{"formula": "one strontium atom on an unsupported 1T-SnS2 monolayer with two sulfur vacancies, one on each side, at the closest possible distance", "xc": "RPBE on r2SCAN+rVV10 geometries", "remark": "the same calculation in r2SCAN+rVV10 missed its lab check; a lower state that displaces an atom of the sheet isn't counted", "E_ads at the most favorable site, referenced to the isolated atom, positive for binding [eV]": 3.83, "most favourable site energy, adatom on the perfect sheet taken as zero [eV]": -0.51}
{"formula": "amorphous GaF3", "case": "ligand transfer F* + Hacac → acac* + HF, which hands acac to a top Ga atom (originally bonded to 5 F), 1.39 nm² cell", "xc": "ωB97M-V//r2SCAN+rVV10", "remark": "not checked against measurements; one site of one small amorphous model; other bonds change too", "energy of the adsorbed product state with respect to the separated reactants [eV]": -1.10}
{"formula": "In-Ga-Zn oxide (amorphous, 2:3:1 metal atomic ratio)", "case": "In atom (bonded to 6 O; 3.87 Å from the defect) at an O vacancy (charge +2; the missing O was bonded to 1 In and 2 Ga; nearest metals Ga at 1.9 Å, Ga at 2.3 Å, In at 2.5 Å, In at 3.0 Å and Ga at 3.2 Å)", "xc": "LAK on r2SCAN geometries", "remark": "such values missed their lab check, which had only other elements; a learned potential made the glass", "C_Q (e²qQ/h) of ¹¹⁵In [MHz]": 58}
{"formula": "indium arsenide (InAs)", "sg": "F-43m, no. 216", "case": "in tension along [221], other stresses relaxed", "xc": "DFT (r2SCAN)", "remark": "not checked against measurements", "ε_eng at peak tensile stress [%]": 20}
{"formula": "amorphous Ga-Zn oxide (Ga:Zn = 5:1)", "case": "O atom (bonded to 1 Ga and 2 Zn at 1.89 to 1.95 Å), defect-free, quenched sample 3", "xc": "DFT (r2SCAN)", "remark": "such values missed their lab check; a learned potential made the glass", "C_Q (e²qQ/h) of ¹⁷O [MHz]": 3.34, "η (EFG)": 0.73}
{"formula": "Cl on O's site in amorphous Ga-Zn oxide (Ga:Zn = 1:5)", "case": "at an O site originally bonded to Ga at 1.80 Å, Ga at 1.82 Å, Zn at 1.96 Å, Fermi level at the conduction band minimum, against ½Cl2 and ½O2", "xc": "hybrid DFT (HSE06)", "remark": "a learned potential made the glass; not checked against measurements; one site in one model; includes a lasting rearrangement of the glass", "E^f (q = +1) [eV]": 1.76}
{"formula": "ZB GaAs", "case": "Si on the Ga site neighboring an As-site vacancy, charge +1, spin 1/2, about Cs symmetry, nucleus: Ga with 4 As at 2.44 to 2.49 Å, 4.04 Å from the atom with the most spin", "xc": "r2SCAN on HSE06 geometries", "remark": "this charge is never the stable one", "net spin within the atom's Voronoi cell [electrons]": 0.025}
{"formula": "(101) surface of α-cristobalite SiO2 with 4.9 Q³ silanols/nm²", "case": "band of the bend of OH bonded to Al and Si (one mode per cell) at the reacting site after the step O-SiMe3* + AlMe2(OiPr) → O-AlMe(OiPr)* + SiMe4 (earlier: SiMe3(NMe2) binds at O-H and loses NMe2 as HNMe2), 1.6 nm² cell", "xc": "DFT (PBEsol)", "remark": "such values missed their lab check in r2SCAN+rVV10; the product may have lower forms", "harmonic frequency [1/cm]": 1106}
{"formula": "dissociation of adsorbed HCOOH into adsorbed HCOO and H on CH2CHCH2-precovered Ru(0001) (2.9 CH2CHCH2 per nm²)", "case": "1.02 nm² cell", "xc": "harmonic transition-state theory on rev-vdW-DF2", "remark": "this method missed its lab check on clean surfaces' barriers", "300 °C reverse rate constant per site at unit coverages, log10(k/s⁻¹)": 1.9}
{"formula": "cubic Sc2O3", "sg": "Ia-3, no. 206", "case": "N on the O site neighboring Zr on the Sc site, charge -2, on the Sc site with 6 O at 2.08 to 2.16 Å", "xc": "DFT (r2SCAN)", "O Bader charge (one atom, 3.8 Å from the defect center) [e]": -1.38, "Sc Bader charge (one atom, 4.0 Å from the defect center) [e]": 2.06, "O Bader charge (one atom, 4.1 Å from the defect center) [e]": -1.39, "Sc Bader charge (one atom, 4.4 Å from the defect center) [e]": 1.96}
{"formula": "zinc indium gallium oxide (ZnInGaO4)", "sg": "R3m, no. 160", "case": "Gd on the In site, ordered model, neutral, 1e20 defects/cm³", "xc": "HSE06 (partly with r2SCAN force constants) + T-matrix and Boltzmann transport", "remark": "the same calculation in r2SCAN missed its lab check; the real, disordered material conducts heat much less well", "average inverse relaxation time for phonon-defect scattering at 0.5 THz (mass term only) [ns⁻¹]": 0.0021, "average inverse relaxation time for phonon-defect scattering at 1 THz (mass term only) [ns⁻¹]": 0.036, "average inverse relaxation time for phonon-defect scattering at 1.5 THz (mass term only) [ns⁻¹]": 0.23, "average inverse relaxation time for phonon-defect scattering at 2 THz (mass term only) [ns⁻¹]": 1.0, "average inverse relaxation time for phonon-defect scattering at 3 THz (mass term only) [ns⁻¹]": 11, "average inverse relaxation time for phonon-defect scattering at 4 THz (mass term only) [ns⁻¹]": 15}
{"formula": "Ge–O bond cleavage in Ge(OH)3-OSiH3 (a cluster model of SiGe oxide) by H3PO4 in aqueous solution", "case": "2 further explicit waters, etchant at 1 mol/L, associative path", "xc": "LC-ωPBE-D3(BJ)/SMD//B3LYP-D4", "remark": "this method missed its lab check", "G_rel of the reactant complex (RC) at 25 °C, with the infinitely separated reactants set to zero [kJ/mol]": 18.6, "relative Gibbs energy of TS1 (Ge-O formation, 25 °C, separated reactants taken as zero) [kJ/mol]": 23.9, "Gibbs energy change from the separated reactants to the first intermediate (adduct) at 25 °C [kJ/mol]": 12.0, "ΔG(separated reactants → adduct Int2) at 25 °C [kJ/mol]": 39.5, "G_rel of the 3rd TS (Ge-O bond-breaking step, T = 25 °C, zero at isolated reactants) [kJ/mol]": 42.9, "G_rel of the product complex (25 °C, reference: infinitely separated reactants) [kJ/mol]": 15.9}
{"formula": "SiMe4 adsorbed on fluorinated bixbyite In2O3(111), with 3.4 bridging F per nm²", "case": "coverage 0.56 per nm², intact", "xc": "rev-vdW-DF2//r2SCAN+rVV10", "remark": "not checked against measurements", "energy of adsorption, negative when adsorption is favorable [eV]": -0.52}
{"formula": "gaseous Ge(O)Me2", "case": "name: dimethyloxogermanium", "xc": "G0W0@ωB97X-D3(BJ)//ωB97X-D3(BJ)", "IE of occupied level 7, numbered from the top with degenerate levels merged [eV]": 16.2}
{"formula": "Al(N(CH3)2)2(Me-amd) adsorbed on Al/Cu-terminated η2-CuAl(001) (axes b < c < a)", "case": "Me-amd: N,N'-dimethylacetamidinate", "xc": "rev-vdW-DF2", "remark": "this method missed its lab check on binding energies", "Gibbs adsorption energy within the harmonic approximation at 200 °C and 10 Pa [eV]": -1.14, "Gibbs adsorption energy within the harmonic approximation at 300 °C and 10 Pa [eV]": -0.76, "Gibbs adsorption energy within the harmonic approximation at 400 °C and 10 Pa [eV]": -0.38}
{"formula": "In-Ga-Zn oxide (amorphous, 3:1:1 metal atomic ratio)", "case": "Ga atom (bonded to 5 O; 3.74 Å from the defect) at an O vacancy with one H 3.6 Å away (charge -1; as H on metal; the missing O was bonded to 3 In; the metals nearest to the vacant site are Ga at 1.7 Å, In at 1.7 Å, In at 2.3 Å, In at 3.1 Å and In at 3.1 Å)", "xc": "DFT (r2SCAN)", "remark": "such values missed their lab check; a learned potential made the glass; it may ionize in a larger cell; metals trap two of the electrons, and in HSE06 such forms are almost never as stable as charge +1; the sign means little, as η is near 1", "NQCC C_Q for Ga-71 [MHz]": -17.4, "η (EFG)": 0.94}
{"formula": "the reaction SiI4* → SiI3* + I* on Si-terminated ZrSi2(021) (axes c < a < b)", "xc": "rev-vdW-DF2", "remark": "this method missed its lab check; it probably has a faster way to split", "intrinsic activation energy of the surface step, from the adsorbed reactant [eV]": 0.18, "ETS − E(gas-phase reactant) [eV]": -1.49}
{"formula": "cubic GaSb", "case": "gallium–antimony divacancy, charge 0, atom: Sb with 4 Ga at 2.62 to 2.69 Å, 4.4 Å from the defect", "xc": "r2SCAN ΔSCF", "remark": "such values missed their lab check, which had only other elements; one k-point can split like atoms by about 0.3 eV", "Sb 3d core-electron binding energy shift (ΔCEBE) relative to the pristine lattice [eV]": 0.24, "initial-state component of the antimony 3d XPS chemical shift, referenced to the defect-free host [eV]": 0.25, "ΔEB(Sb 3d) due to final-state effects (vs. the pristine host) [eV]": -0.01}
{"formula": "gas-phase formation of MoO2(CH3)2 and Al(CH3)2Cl from MoO2(CH3)Cl and Al(CH3)3 via ligand exchange", "xc": "transition-state theory with Eckart tunneling on CCSD(T)//ωB97X-D3(BJ)", "remark": "not checked against measurements; part of the path wasn't followed, so the barrier may be higher; overstated, as the saddle lies below the reactants; its basis overbinds saddles with such heavy atoms, so the barrier is probably too low", "log10 of the bimolecular rate constant in cm³/(molecule·s) at 100 °C (high-pressure limit)": -10.1, "log10 of the bimolecular rate constant in cm³/(molecule·s) at 200 °C (high-pressure limit)": -11.1, "log10 of the bimolecular rate constant in cm³/(molecule·s) at 300 °C (high-pressure limit)": -11.8, "log10 of the bimolecular rate constant in cm³/(molecule·s) at 400 °C (high-pressure limit)": -12.2}
{"formula": "gas-phase dissociative ionization e⁻ + PPhCl2 → PPhCl⁺ + Cl + 2 e⁻", "xc": "CCSD(T)//ωB97X-D3(BJ)", "remark": "not checked against measurements", "thermodynamic energy threshold E_thr at 0 K [eV]": 10.74}
{"formula": "wurtzite AlN", "sg": "P6_3mc, no. 186", "case": "Y on the Al site neighboring an Al-site vacancy, charge -2, spin 1/2, about Cs symmetry, nucleus: N with 3 Al at 1.80 to 1.82 Å, 3.44 Å from the atom with the most spin, mean of 2 alike", "xc": "r2SCAN on HSE06 geometries", "remark": "in a test radical the isotropic part was over 25% off the all-electron value", "a_iso(¹⁴N) [MHz]": 2.20, "axial part b of the ¹⁴N hyperfine interaction (A∥ = a_iso + 2b) [MHz]": 1.22}
{"formula": "reaction Rh(CH2CHCHCH2)(Cp)* → Rh(CH2CHCHCH2)* + (Cp)* on Rh(211) precovered with 11.2 H per nm²", "case": "1.78 nm² cell", "xc": "optB88-vdW//rev-vdW-DF2", "remark": "the same calculation in rev-vdW-DF2 missed its lab check on clean surfaces' barriers", "intrinsic activation energy of the surface step, from the adsorbed reactant [eV]": 0.29, "ETS − E(gas-phase reactant) [eV]": -2.38}
{"formula": "m-HfO2", "case": "Ca on the Hf site neighboring a F interstitial defect, charge -3, atom: F with 2 Hf at 2.20 to 2.21 Å, 7 O at 2.35 to 2.73 Å and 1 Ca at 2.47 Å, part of the defect", "xc": "r2SCAN ΔSCF", "remark": "such values missed their lab check, which had only other elements", "F 1s XPS chemical shift vs. F on the O site (q = +1) [eV]": -2.57, "initial-state component of the F 1s XPS chemical shift, referenced to fluorine substituting for oxygen in the +1 charge state [eV]": -2.46, "final-state contribution to the F 1s core-level shift relative to F on the O site in charge state +1 [eV]": -0.11}
{"formula": "amorphous In-Ga-Zn oxide (In:Ga:Zn = 5:1:3)", "case": "O atom (bonded to 3 In and 1 Zn; 2.70 Å from the defect) at an O vacancy (charge +2; the missing O was bonded to 2 In and 2 Zn; nearest metals In at 2.1 Å, Zn at 2.4 Å, In at 2.6 Å, Zn at 2.8 Å and Zn at 2.8 Å)", "xc": "HSE06 on r2SCAN geometries", "remark": "such values missed their lab check; a learned potential made the glass; includes a lasting rearrangement of the glass", "C_Q (e²qQ/h) of ¹⁷O [MHz]": 2.56}